Calculations on the reaction OH* + H* → H2O(g) (recombinative desorption) at two neighbouring top atoms (In-OH and In-H) on H/InN(0001), with the reaction site excluded from the H coverage (0.75 ML H coverage, 1.30 nm² surface cell) with rev-vdW-DF2//r2SCAN+rVV10 (remark: r2SCAN+rVV10 missed its lab check on barriers; a structure isn't fully relaxed; its electronic state is in doubt; the surface rearranged as it relaxed) yield an activation energy of the reverse reaction starting from the adsorbed products of 0.86 eV.
Calculations on one impact of a neutral 50 eV Ar atom on bare monoclinic HfO2(-111) (incident at 55° from the normal, on a line that passes 1.49 Å from O 0.6 Å below the top and 0.70 Å from Hf 0.9 Å below the top, slab at 0 K, at the moment of the greatest force on the projectile) with RPBE on r2SCAN geometries (remark: not checked against measurements; one trajectory, not a mean) yield a potential energy relative to the slab at rest and the projectile at infinity of 27.38 eV.
With r2SCAN+rVV10 on rev-vdW-DF2 geometries, we obtain for an ordered monolayer of the amine C12H27N (R-NH2 → RNH2*, R = dodecyl) on clean Pd(111) (packing density 3.81 molecules/nm², 1 per supercell) (remark: this kind of calculation missed its lab check; r2SCAN+rVV10's magnetism here may be an artefact; such changes were mostly too negative) a work function difference (coated minus uncoated) of -2.75 eV.
With optB88-vdW on rev-vdW-DF2 geometries, we obtain for an ordered monolayer of the sulfonic acid C10H5F17O3S (R-SO3H → RSO3* + ½ H2, R = 1H,1H,2H,2H-perfluorodecyl) on clean Mo(110) (packing density 2.86 molecules/nm², 1 per supercell) (remark: this kind of calculation missed its lab check; such changes were mostly too negative; noisy by about 0.05 eV) a work function difference (coated minus uncoated) of -1.55 eV.
With transition-state theory on RPBE with r2SCAN+rVV10's prefactor, we obtain for an individual Mg atom on the (100) surface of Ag (remark: the same calculation in r2SCAN+rVV10 missed its lab check on barriers; the prefactor is assumed, and may be tenfold off) a site-exchange rate per path with a top-layer atom, 25 °C of 2e+07 s⁻¹, a site-exchange rate per path with a top-layer atom, 100 °C of 2.5e+08 s⁻¹, a site-exchange rate per path with a top-layer atom, 250 °C of 4.2e+09 s⁻¹ and a site-exchange rate per path with a top-layer atom, 400 °C of 2.1e+10 s⁻¹.
Calculations on Ge on Ga's site near the interface of Al2O3 on cation-terminated In0.5Ga0.5As(001) (3.6 Å into the In0.5Ga0.5As from interface 1, the upper cation-terminated (001) face of In0.5Ga0.5As against Al2O3) with HSE06 (remark: one site in one model; shallow levels aren't counted) yield a charge state stable throughout the band gap of In0.5Ga0.5As of 1 e.
With r2SCAN, we obtain for Ni-for-Ru substitution at the Σ5 (210)[001] symmetric tilt grain boundary in RuAl of CsCl type (solute concentration at the boundary of 1 atom/1.19 nm²) (remark: not checked against measurements) a solute segregation energy to the energetically preferred site from a substitutional site in bulk RuAl (negative if bound) of 0.12 eV.
With r2SCAN on HSE06 geometries, we obtain for a Pd_C center in carbon (Fd-3m, No. 227) (charge 0, spin 1, about C3v symmetry, nucleus: C with 4 C at 1.54 to 1.56 Å, 2.95 Å from the atom with the most spin, mean of 3 alike) a net spin within the atom's Voronoi cell of 0.020 electrons.
Calculations on the product complex of the gas-phase protolysis Ru(acac)2(CO)2 + HCl → Ru(acac)Cl(CO)2 + Hacac (singlet; Hacac: acetylacetone (enol), acac: acetylacetonate) with ωB97X-D3(BJ) yield a distance between the H and O atoms that become bonded in the reaction of 1.00 Å and a Mayer bond index of the H-O bond that the reaction creates of 0.90.
With DD-PBE0 on HSE06 geometries, we obtain for the (F_O + Va_Zr) complex in zirconium orthosilicate (I41/amd, No. 141) (charge 0, spin 1/2, about C1 symmetry, nucleus: Zr with 8 O at 2.13 to 2.28 Å, 4.16 Å from the atom with the most spin) (remark: this charge is never the stable one; the isotropic part is numerically unsure by about 3 MHz; the isotropic part lacks core polarization) a ⁹¹Zr isotropic hyperfine coupling constant of 0.82 MHz.
Calculations on an extra Ir atom in amorphous TiO2 (charge +3, mean over cells' lowest sites) with r2SCAN (remark: a learned potential made the glass) yield a QB(Ir) of 1.54 e and a net magnetic moment (spin) of 0.0 Bohr magnetons.
With HSE06, we obtain for an Ir_Ti center in rutile (titania) (charge +1, spin 1, about D2h symmetry, nucleus: O with 3 Ti at 1.88 to 1.99 Å, 5.39 Å from the atom with the most spin, mean of 4 alike) (remark: the sign means little, as η is near 1) a CQ(¹⁷O) of 1.75 MHz and a η of 0.94.
Calculations on Co/Nb(110), single adatom at a close-packed step with r2SCAN+rVV10 (remark: functionals disagree on its spin; the slab's magnetism may be an artefact) yield an E(step foot) − E(terrace) of -0.616 eV.
With r2SCAN ΔSCF, we obtain for the nearest metal to an H on metal at an O vacancy holding two H (charge 0) in amorphous In-Ga-Zn oxide (In:Ga:Zn = 1:1:4) (remark: not checked against measurements; a learned potential made the glass; some sites include a lasting rearrangement of the glass) a Zn 2p binding energy minus its mean over Zn atoms in the defect-free film, highest of 7 sites where the atom in question is Zn of 0.48 eV and a 1σ spread of the Zn 2p core-level binding-energy shift over 7 sites where that atom is Zn of 0.24 eV.
Calculations on the etch step (*N)(*O)2Si(NH2) + HF(g) + NH3(g) → (*O)2SiF(NH2) + *NH + NH3(g) (HF breaking the Si-N back bond, with NH3 as the proton's relay) on amorphous Si2N2O terminated with 1.7 NH2, 3.4 OH and 3.4 NH groups per nm² (attack on the 1.72 Å bond of the Si with pre-reaction bonds to O (1.63, 1.64 Å) and N (1.71, 1.72 Å), in a cell of 1.18 nm²) with r2SCAN+rVV10 (remark: one patch of a glass that a learned potential made; one site of one small amorphous model; the surface is metastable, as it has a lower form) yield an energy of the highest occupied state of the initial slab, referenced to vacuum of -5.58 eV and a slab conduction band minimum (CBM) including surface states, relative to vacuum, before reaction of -1.15 eV.
With dielectric-dependent range-separated hybrid r2SCAN, we obtain for free-standing 2H-MoTe2 monolayer with Pb at the Te site a favoured charge state q for EF in the middle of the gap of 0.00 e, a most positive thermodynamically stable charge of 1 e and a minimum stable charge state of -1 e.
With HSE06-D3(BJ)//r2SCAN+rVV10, we obtain for the reaction O-SiH2Me* + NH3 → O-SiHMe(NH2)* + H2 (co-reactant's ligand exchange; following O-H* + SiH3Me → O-SiH2Me* + H2; the grafted Si is bonded to one O of the surface) on hydroxylated α-cristobalite SiO2(101) (single silanols, 4.9 OH/nm²) (simulation box cross-sectional area: 1.63 nm2) a calculated E_LUMO − E_HOMO of the thin slab before the step (surface states counted) of 7.32 eV, an energy of the slab's highest occupied state with respect to vacuum prior to reaction of -8.61 eV, a lowest unoccupied orbital energy of the unreacted slab on the vacuum scale of -1.29 eV, a calculated thin-slab band gap including surface states at the transition state of 5.67 eV, a calculated HOMO–LUMO gap of the thin slab after reaction (including surface states, any gaseous by-product removed) of 6.84 eV and an energy of the slab's highest occupied state with respect to vacuum after reaction and desorption of any gaseous byproduct of -7.83 eV.
Calculations on Cd on Ga's site in luzonite Ga3AlAs4 (P-43m) (an ordered alloy) with HSE06 + a hydrogenic model with r2SCAN's band mass (remark: not checked against measurements) yield a trap level Et − Ev (-/0) of 0.04 eV and a trap depth Ec − Et (-/0) of 1.63 eV.
With r2SCAN ΔSCF on r2SCAN+rVV10 geometries, we obtain for a Mg atom (in C5H5MgO3; bonded to C, and to 3 O of the surface) of the adsorbed product of the step O-Mg(C5H5)* + O3 → O-Mg(C5H5O3)* (earlier: MgCp2 binds at O-H and loses Cp as CpH) on hydroxylated MgO(111), with 13.1 bridging OH per nm² (coverage 1.09 per nm²) (remark: its lab check passed, but had no case like this; its calibration, in a metal, may not carry over; the product may have lower forms) a Mg 2p3/2 BE (vs. E_vac of the adsorbate-free surface, one-point calibration to experiment) of 52.17 eV.
With r2SCAN + harmonic transition-state theory, we obtain for an added fluorine atom in amorphous Ir45Ta55 (over-barrier hopping only, averaged over simulation cells) (remark: not checked against measurements; a site's energy may be too low, if the glass itself settled; a most stable site has a host atom moved to another place, and a lower one may have been missed; the search's rougher settings may have chosen the wrong site or path; an unconverged hop may be higher; for H in metallic glasses such barriers are mostly above the measured ones; a learned potential made the glass; may be off by several orders of magnitude) a log10 of the diffusion coefficient in m²/s at 25 °C of -46.2, a log10 of the diffusion coefficient in m²/s at 100 °C of -38.2 and a log10 of the diffusion coefficient in m²/s at 400 °C of -24.2.
With r2SCAN on r2SCAN+rVV10 geometries, we obtain for a surface N atom (bonded to 3 Ti, and to B of the adsorbate; 0.1 Å above the adsorbate-free surface's top heavy atom) beside the adsorbed product of the step N-H* + BCl3 → N-BCl2* + HCl on TiN(111) slab capped by a complete layer of NH in place of the next N plane (adsorbed at a surface density of 1.08 × 10¹⁴ per cm²) (remark: an idealized termination; the product may have lower forms) a ground-state q_Bader(N) of -1.91 e and a Bader charge of N with the core hole (hole charge included) of -1.56 e.
With ωB97M-V/SMD//B3LYP-D4, we obtain for the BF2-OSi(OH)3 + H2F3⁻ reaction in water (B–O cleavage, borosilicate glass cluster model) (extra explicit waters: 3, etchant: 1 M, mechanism: associative) (remark: this method missed its lab check) an electronic complexation energy (reactant complex minus separated reactants) of -69.3 kJ/mol, an electronic energy of formation of the first intermediate (adduct) from the isolated reactants of -109.0 kJ/mol, an electronic energy of the hydrogen-transfer transition state (TS2) referenced to the infinitely separated reactants of -92.4 kJ/mol, an electronic energy of the adduct intermediate IM2 with respect to the separated reactants of -95.0 kJ/mol, an electronic energy of the third transition state relative to the separated reactants (B-F forms and B-O breaks) of -46.9 kJ/mol and an electronic energy of the post-reactive complex measured from the reactants at infinite separation of -152.5 kJ/mol.
Calculations on an Au_Ge center in argutite (germania) (charge 0, spin 1/2, about C2h symmetry, nucleus: O with 2 Ge at 1.86 Å and 1 Au at 1.98 Å, 1.98 Å from the atom with the most spin, mean of 2 alike) with HSE06 yield a local p-channel spin population (PAW-sphere projection) of 0.036 electrons.
Calculations on Rh(acac)3 adsorbed on Rh(211) precovered with 5.6 CO per nm² (1.78 nm² cell, acac: acetylacetonate) with rev-vdW-DF2 yield a d_min(C–Rh), adsorbate C to surface Rh of 2.15 Å, a d_min(O–Rh), adsorbate O to surface Rh of 2.16 Å, a longest carbon-carbon bond length in the adsorbate of 1.50 Å, a longest Rh–O bond in the adsorbed species of 2.03 Å and a longest C–O bond in the adsorbed species of 1.37 Å.